Calculated properties

formula & space group & case & theory & remark & result \\
\hline
rutile TiO2 & P42/mnm & Ag on Ti's site, charge 0, spin 1/2, about D2h symmetry & HSE06 & this charge is never the stable one & total silver spin population 0.40 electrons; total oxygen spin population 0.53 electrons; total titanium spin population 0.08 electrons \\
AlN & - & Ag replacing Al, defect charge -1, electron spin 1/2, point symmetry close to C_3v & PBEsol on HSE06 geometries & - & total silver spin population 0.29 electrons; total aluminum spin population 0.04 electrons; total nitrogen spin population 0.67 electrons \\
C & Fd-3m & Ag on C's site, charge +2, spin 1/2, about C3v symmetry & r2SCAN on HSE06 geometries & - & total silver spin population 0.13 electrons; total carbon spin population 0.87 electrons \\